| formula | symmetry | system | method | remark | result |
|---|---|---|---|---|---|
| BaCaAg2As2 | P-3m1 | +2% biaxial strain in the (11-20) plane | optB88-vdW | doubtful: differences from other cells or methods may come from unequal k-meshes, smearings or other settings; without LO-TO splitting | highest-frequency Γ mode without LO–TO splitting 187 cm⁻¹ |
| Sc2SeS2 | Fdd2, No. 43 | - | PET-MAD-S 1.6 (machine-learned potential) | - | bulk elastic modulus 54 GPa |
| SnTiHf | I4mm, No. 107 | - | PBEsol | - | stiffness matrix element C44 91.72 GPa; Drude plasma energy ħω_p averaged over directions 2.506 eV; intraband plasma energy for polarisation parallel to the basal plane 2.133 eV; ω_p ∥ c 3.122 eV; directionally averaged resistivity–mean free path product 23.89 10⁻¹⁶ Ω m²; product of resistivity and electron mean free path in the ab plane 32.74 10⁻¹⁶ Ω m² |
| Mg2CdZnO4 | P-4m2 | - | r²SCAN | - | lowest zone-center optical phonon frequency (negative if imaginary) 78.92 cm⁻¹; average high-frequency dielectric constant 3.695; orientationally averaged refractive index in the long-wavelength limit 1.922 |
| ThCs2Br5I | I4mm, No. 107 | +1.6% strain along the [100] axis, no transverse cell relaxation | HSE06 | without LO-TO splitting | highest-frequency Γ mode without LO–TO splitting 186 cm⁻¹ |
| NiTiSi | P63mc, No. 186 | - | AM05 | - | near-Fermi-level density of states (DOS, window half-width ≈ 0.2 eV) 0.316 states/eV per atom |
| ordered Sn0.25Si0.75 | P-3m1, No. 164 | P = 3 GPa | r²SCAN | - | lattice parameter a 3.976 Å; cell length c 13.23 Å; mass per unit volume 3.723 g/cm^3; average nearest-neighbor distance 2.392 Å; shortest Sn–neighbor distance in the first coordination shell 2.501 Å; d_max from Sn to its first coordination shell 2.575 Å |
| SrCaSi4 | P-3m1 | - | PBEsol | - | ΔH_f -0.41 eV atom⁻¹ |